aluminum-substituted HfO₂ in the ferroelectric o-phase (Pca21) with a cation doping level of 6.25%, a compensating vacancy concentration of 1.56% of O sites and sequential dopant filling of adjacent (001) cation layers, uniform P → −P switching, polar ↔ spacer layer conversion, unstressed Hf₃₀Al₂O₆₃ cell / r²SCAN+rVV10 (remark: another path to the same state is lower) / transition-state cell volume normalised by the number of cation sites: 34.74 Å³ / calculated electronic band gap (at the transition state): 4.47 eV
polar orthorhombic (Pca21) Hf₀.₅Zr₀.₅O₂ with Ce on 18.8% of the cation sites, zero external stress, random alloy modelled by one Hf₁₃Zr₁₃Ce₆O₆₄ SQS / r²SCAN+rVV10 / unit-cell volume per cation site: 35.00 Å³ / d_polar, anion average, referenced to fluorite sites: 0.248 Å